Calculated properties

r2SCAN+rVV10 gives Ti-doped monoclinic ZrO2 (P21/c) with 9.38% of cation sites substituted (fully relaxed, single Zr29Ti3O64 SQS) an effective coordination of Ti atoms of 5.7, a mean bond distance of Ti to its bonded neighbours of 2.005 Å, an effective coordination of Zr atoms of 6.7, a mean bond distance of Zr to its bonded neighbours of 2.138 Å, an effective coordination of O atoms of 3.4 and a mean bond distance of O to its bonded neighbours of 2.126 Å.

r2SCAN+rVV10 predicts that (Ga, Ta) co-doped rutile TiO2 with 3 Ga and 3 Ta on Ti sites in 8 formula units (one quasi-random cell, stress-free, space group Imm2) (remark: not checked against measurements) has a Ti-site ECoN of 5.6, a max. Ti displacement from ideal site of 0.19 Å, an average Ta–ligand bond length of 1.976 Å, a shortest Ta bond length of 1.904 Å, a Ta-site ECoN of 5.8 and a max. Ta displacement from ideal site of 0.13 Å.

r2SCAN+rVV10 predicts that orthorhombic antipolar HfO2 (space group No. 61, Pbca) containing titanium on 6.25% of its cation sites (fully relaxed, single Hf30Ti2O64 SQS) has an effective coordination of Ti atoms of 6.4, a mean bond distance of Ti to its bonded neighbours of 2.044 Å, an effective coordination of Hf atoms of 6.9, a mean bond distance of Hf to its bonded neighbours of 2.131 Å, an effective coordination of O atoms of 3.4 and a mean bond distance of O to its bonded neighbours of 2.123 Å.

r2SCAN+rVV10 gives rutile TiO2 with 1 Al for Ti and 1 interstitial H in 8 formula units (lowest arrangement found, (110) film at +2% biaxial strain, space group P1) (remark: not checked against measurements) a Ti-site ECoN of 5.5, a max. Ti displacement from ideal site of 0.24 Å, a max. O displacement from ideal site of 0.23 Å, an average H–ligand bond length of 0.980 Å, a shortest H bond length of 0.980 Å and a H-site ECoN of 1.

r2SCAN+rVV10 gives Ti-doped monoclinic Hf0.5Zr0.5O2 (P21/c) with 6.25% of cation sites substituted (-2% biaxial strain relative to the polar phase's (111) plane, lowest-energy orientation for this phase, one Hf15Zr15Ti2O64 SQS cell) (remark: the monoclinic phase is strongly distorted) an effective coordination of Ti atoms of 5.2, a mean bond distance of Ti to its bonded neighbours of 1.953 Å, an effective coordination of Hf atoms of 6.4, a mean bond distance of Hf to its bonded neighbours of 2.110 Å, an effective coordination of Zr atoms of 6.3 and a mean bond distance of Zr to its bonded neighbours of 2.117 Å.

r2SCAN+rVV10 predicts that Ruddlesden-Popper Sr5Ti4O13 ((001) film at +0.5% biaxial strain, space group Ccc2) (remark: not checked against measurements; its symmetry isn't settled) has a Ti-site ECoN of 6, a max. Ti displacement from ideal site of 0.06 Å and a max. O displacement from ideal site of 0.06 Å.

r2SCAN+rVV10 gives rutile TiO2 codoped with 1 Al_Ti and 1 F_O per 8 f.u. (coherent epitaxial (101) film on MoO2, most stable of the arrangements tested, P1 structure) (remark: not checked against measurements; for one orientation of the dopants) a Ti-site ECoN of 5.3, a max. Ti displacement from ideal site of 0.31 Å, a max. O displacement from ideal site of 0.11 Å and a max. F displacement from ideal site of 0.15 Å.

r2SCAN+rVV10 gives Ti-doped monoclinic HfO2 (P21/c) with 12.5% of cation sites substituted (0% biaxial strain relative to the polar phase's (111) plane, lowest-energy orientation for this phase, one Hf28Ti4O64 SQS cell) (remark: the monoclinic phase is strongly distorted) an effective coordination of Ti atoms of 5.4, a mean bond distance of Ti to its bonded neighbours of 1.968 Å, an effective coordination of Hf atoms of 6.2, a mean bond distance of Hf to its bonded neighbours of 2.107 Å, an effective coordination of O atoms of 3.1 and a mean bond distance of O to its bonded neighbours of 2.089 Å.